DFT results

W (space group Im-3m), ordered alloy with In on 1 of 16 W sites, neutral W15In cell of symmetry Pm-3m, in tension along [100], other stresses relaxed by DFT-r2SCAN → length of the most stretched W–W bond at 0% tensile strain 3.239 Å, length of the most stretched W–W bond at 1% tensile strain 3.275 Å, length of the most stretched W–W bond at 2.5% tensile strain 3.330 Å, length of the most stretched W–W bond at 5% tensile strain 3.422 Å, length of the most stretched W–W bond at 7.5% tensile strain 3.517 Å, length of the most stretched W–W bond at 10% tensile strain 3.615 Å